Computed values

Cr8Rh [I4/mmm], (101) surface, 8.1 Å film
functional: r²SCAN
E_vac − E_F: 4.02 eV

IrB [Cmcm], (100) face, 10.1-Å-thick slab
functional: GGA-PBEsol
E_vac − E_F: 5.07 eV

Au2Ag6Sb, film, in (010) orientation,, ~13 Å thick, indexed on the ordered crystal's axes, outermost Ag replaced by Mg
functional: GGA-PBEsol
E_vac − E_F: 3.43 eV

Mg8In3 [C2/m], (100) face, 9.6-Å-thick slab
functional: r²SCAN
E_vac − E_F: 3.72 eV

BaMgAu2Zn, film, in (100) orientation,, roughly 9 Å in thickness, outermost Au sites occupied by Pd
functional: WC
E_vac − E_F: 2.66 eV

anticotunnite Mg2Si, (001) face, 4.0-Å-thick slab
functional: optB86b-vdW
E_vac − E_F: 3.23 eV

Hf5Ru4Ni [P4/mmm], (110) face, 4.5-Å-thick slab
functional: r2SCAN+rVV10
E_vac − E_F: 4.16 eV

Ga2S2Te [R-3m], 2D sheet, 1 ML
functional: HSE06+D3(BJ)
E_vac − E_F: 5.39 eV

Sc3NiAl3Si2 [P-62m], (10-10) surface, 5.7 Å film
functional: LDA
E_vac − E_F: 3.81 eV

Fe2NiB [Pnma], (010) face, 9.8-Å-thick slab
functional: GGA-PBEsol
E_vac − E_F: 3.93 eV

ScHfCu [I4mm], (110) face, 6.7-Å-thick slab
functional: GGA-PBEsol
E_vac − E_F: 3.50 eV

InGaSTe, Hg substituting for Ga in a sheet, 1 in 9
functional: LDA
remark: doubtful
E_vac − E_F: 5.74 eV

TiGe [Cmcm], (001) surface, 12.8 Å film
functional: r2SCAN+SOC
E_vac − E_F: 3.98 eV

CoNi, film, in (001) orientation,, ~8 Å thick ({10-11} of the parent hexagonal lattice), outermost Co replaced by Ir
functional: vdW-DF
E_vac − E_F: 5.28 eV

Ni4Au2Sn7 [C2/m], (001) face, 8.2-Å-thick slab
functional: optPBE-vdW
E_vac − E_F: 4.78 eV

Ca2Cu2Ga [C2/c], (010) face, 8.3-Å-thick slab
functional: HSEsol
E_vac − E_F: 3.08 eV

Pd8ZnIn2 [C2/m], (110) face, 7.8-Å-thick slab
functional: r²SCAN
E_vac − E_F: 4.46 eV

Mg3ZnAl3 [P6_3/m], (0001) face, 11.7-Å-thick slab
functional: GGA-PBEsol
E_vac − E_F: 3.80 eV

MnNi2, (001) film, about 11 Å thick ({100} on the underlying cubic axes), with Pd for the outermost Mn
functional: HSE06
remark: doubtful
E_vac − E_F: 4.74 eV

Rh2AgSi [P4/mmm], (110) face, 6.1-Å-thick slab
functional: HSE06
E_vac − E_F: 4.98 eV

Nb, film, in (111) orientation,, roughly 11 Å in thickness, outermost Nb sites occupied by Ti
functional: HSE06
E_vac − E_F: 3.78 eV

Y2Ge5 [Pmmn], (100) surface, 3.9 Å film
functional: HSE06
E_vac − E_F: 4.25 eV

Sc2Pd2Ga [Immm], (100) surface, 8.5 Å film
functional: optB88-vdW
E_vac − E_F: 4.21 eV

Mg2LaPd [Cmcm], (001) face, 12.4-Å-thick slab
functional: MVS
E_vac − E_F: 3.29 eV